- Cs2Ag2TiTe4 (P2): PET-MAD-S 1.6 (machine-learned potential) atomic volume 36.0 Å³/atom
- (001)-oriented Gd2SCl4 surface (C2/c), 6.8 Å film: HSE06 EA 2.17 eV
- Ta3B4 (Immm), point defect Ca(Ta) (7-fold site), 1 in 15: BEEF-vdW (remark: doubtful: it includes the strain energy of another functional's geometry) ΔE_sub 2.64 eV
- Zr4C2PSe (P-6m2): r2SCAN lattice constant a 3.470 Å, lattice constant c 12.40 Å, volumetric mass density 6.407 g/cm^3, average nearest-neighbor distance ⟨dNN⟩ 2.446 Å, mean nearest-neighbour (NN) distance of phosphorus for a coordination number of 6 2.674 Å
- WRh2Co (Ama2): PET-OMat-S (machine-learned potential) (remark: without LO-TO splitting) highest Γ-point phonon frequency 266 cm⁻¹
- Ge5Si4C (Imm2), neutral point defect Si(Ge) (site 2 of 5), 50-atom cell, from the pure elements: r2SCAN formation energy -0.08 eV
- Hf2NiSi2 (P4/mbm), neutral point defect V(Ni), 30-atom cell: HSE06 N(E) within ~0.4 eV of EF 0.281 states/eV per atom
- Sc2SbS (R3m): PBEsol Debye characteristic temperature from elastic data 324.4 K
- (10-10)-oriented PdSn surface (P63/mmc), 7.1 Å film: HISS (remark: doubtful: it includes the strain energy of another functional's geometry) surface energy σ 0.95 J/m²
- (110)-oriented BaO6Br2 surface (C2/c), 12.3 Å film: r2SCAN EA 2.19 eV
- K2TeBr4I2 (I4/m), point defect Bi(Te), 1 in 4: HSE06 (remark: doubtful: it includes the strain energy of another functional's geometry) ΔE_sub -0.56 eV
- (010)-oriented MnFe4 surface (Fmmm), 7.8 Å film: PBEsol (remark: doubtful) surface energy σ 2.86 J/m²
- MgGeAs2 (I-42d), point defect Ag(Mg), 1 in 10: HSE06 calculated widest DOS gap near the Fermi level EF 1.163 eV, calculated E_LUMO − E_HOMO 0.000 eV
- KNCO (R3m), Si substituting for N, 1 in 16: PBEsol ΔE_sub 4.43 eV
- (100)-oriented K4H3F surface (I4/mmm), 11.0 Å film: HSE06 calculated lowest direct bandgap 3.954 eV
- GaAl3B4CN7 (P1), close pair: r2SCAN lattice constant a 6.059 Å, b 6.028 Å, lattice constant c 9.591 Å, minimum C–C separation 1.805 Å
- MoCo3Si4 (R3): SG4 N(E) within ~0.4 eV of EF 0.751 states/eV per atom
- RuCu8Al3 (P3m1), neutral point defect V(Cu) (site 6 of 8), 36-atom cell: r2SCAN mean outward displacement of first-shell atoms from the defect site -0.056 Å, maximum host-atom displacement Δr_max 0.269 Å
- TiPt8, (100)-cut slab, about 8 Å thick, with Ni for the outermost Pt: r2SCAN N(E) within ~0.2 eV of EF 0.693 states/eV per atom, spin polarization P close to the Fermi level -9.26 %, maximum site-projected spin moment 1.141 Bohr magnetons
- As₂Cu₃KRb₂ (R3̄m), neutral K-on-Rb antisite, 32-atom supercell, referenced to the pure elements: r2SCAN+SOC formation energy -0.13 eV
- L12 Pt3Sn, point defect Pd(Sn), 1 in 8: r2SCAN+rVV10 ΔE_sub 1.90 eV
- Ga2Al2NP3 (R3m): r2SCAN harmonic average of the effective mass of holes over crystal directions 0.283 m_e
- (100)-oriented BeCd3S4 surface (I-42m), 8.4 Å film: PBEsol EA 5.37 eV
- MgPd2Au5 (Pbam), point defect Ag(Pd), 1 in 8: r2SCAN lattice constant a 5.743 Å, b 11.48 Å, lattice constant c 4.067 Å, average of the 12 shortest interatomic distances from the doping site 2.894 Å, change in cell volume per atom 0.538 %
- CrIr4, (110)-cut slab, about 8 Å thick ({210} on the underlying cubic axes), with Co for the outermost Ir: PBEsol magnetization M 0.40 μ_B/atom
- (100)-oriented Cd2Zn3S4Se surface (Imm2), 3.9 Å film: HSE06 ionization potential 6.52 eV
- (10-10)-oriented NiAs-type NiPo surface, 10.8 Å film: HSE12s N(E) within ~0.2 eV of EF 0.452 states/eV per atom
- Mg6AuBi2 (P-62m), neutral point defect V(Mg) (10-fold site), 27-atom cell: r2SCAN mean outward displacement of first-shell atoms from the defect site -0.070 Å, maximum host-atom displacement Δr_max 0.189 Å
- Y2Se2Te (Immm), (010) surface, 8.4 Å film: r2SCAN+SOC surface energy σ 0.41 J/m²
- Sr3CaS4 (P4/mmm), point defect Se(S) (next to 6 Sr), 1 in 16: r2SCAN calculated widest DOS gap near the Fermi level EF 2.865 eV, calculated E_LUMO − E_HOMO 2.865 eV
- PtInF6 (P-1), neutral point defect Li(i), 32-atom cell: SCAN+rVV10 N(E) within ~0.4 eV of EF 0.323 states/eV per atom
- BaNi2Ge (P63/mmc), point defect As(Ge), 1 in 8: r2SCAN+SOC N(E) within ~0.4 eV of EF 0.666 states/eV per atom